First-principles data

Within DFT (PBEsol), IrRhPt₁₀ (No. 12) is found to have an enthalpy of formation of 0.02 eV per atom.
Mo₃PtSe₈ (No. 148) was studied in MACE-MPA-0 (machine-learned potential), where its volume equals 19.4 Å^3/atom.
chalcopyrite ZnGeP2 (I-42d) was studied in hybrid DFT (HSE06), where its enthalpy of formation equals -0.27 eV per atom. In the lab, ZnGeP2 (I-42d) shows a formation enthalpy of -96.7 kJ/mol, or -0.251 eV/atom.
Within MACE-MPA-0 (machine-learned potential), Sr₂TiNbO₆ (No. 87) (uniaxial strain ∥ [110]: +3%, transverse dimensions constant) is found to have an E_strain of 9.495 meV atom⁻¹ and a σ (uniaxial, tension positive) of 7.488 GPa.
Within HISS, HfZr₃O (No. 221) is found to have a mean density of states in a window of roughly ±0.2 eV centred on EF of 0.534 states/eV per atom.
Na2TiCl6 (P-3m1) was studied in hybrid DFT (HSE06), where its calculated minimum direct band gap equals 3.298 eV.
Within PET-OMat-S (machine-learned potential), BaCaAu₂Ag₂ (No. 12) is found to have a volume of 26.6 Å^3/atom.
Y₂Pt₃PdZn₂ (No. 156) was studied in TM (remark: doubtful: it includes the strain energy of another functional's geometry), where its enthalpy of formation equals -0.83 eV per atom.
Within HISS, Zn3WN4 (I-42m) is found to have a calculated minimum direct band gap of 4.207 eV, a GH of 76.73 GPa, an isotropic Young's modulus in the Voigt–Reuss–Hill (VRH) scheme of 200.2 GPa, an elastic stiffness c11 of 239.9 GPa, an elastic stiffness c12 of 134.0 GPa and an elastic stiffness c13 of 137.9 GPa.
Within hybrid DFT (HSE06), MgBe₂ZnS₄ (No. 111) (-1% (001) biaxial strain) is found to have a volume of 17.4 Å^3/atom.
Within hybrid DFT (HSE06), MoNi₂Ga (No. 123) is found to have a mean density of states in a window of roughly ±0.2 eV centred on EF of 0.516 states/eV per atom, a GH of 92.32 GPa, an isotropic Young's modulus in the Voigt–Reuss–Hill (VRH) scheme of 242.5 GPa, an elastic stiffness c11 of 348.3 GPa, an elastic stiffness c12 of 139.9 GPa and an elastic stiffness c13 of 175.8 GPa.
Within rVV10, 1T-MoTe₂ (No. 164) (fixed VTe₂ cell) is found to have an average distance from each atom to its closest neighbor of 2.789 Å and a mean bond length between the Mo site and its 6 nearest neighbours of 2.789 Å.
Within PET-MAD-S 1.6+D3(BJ) (machine-learned potential), Sc₂CF₂ (No. 166) (+2.25% (0001) biaxial strain) is found to have a volume of 13.3 Å^3/atom.
TiSiO₄ (No. 82) was studied in SevenNet-l3i5 (machine-learned potential), where its bulk elastic modulus equals 104 GPa.
Pb2SnSe2Te (P-3m1) (+3% biaxial strain in the (10-10) plane) was studied in SevenNet-0 (machine-learned potential) (remark: without LO-TO splitting), where its top zone-centre optical mode equals 136 cm⁻¹.
YInOSe₂ (No. 129) was studied in hybrid DFT (HSE06) (remark: doubtful), where its directionally averaged hole effective mass (harmonic mean) equals 0.796 mₑ.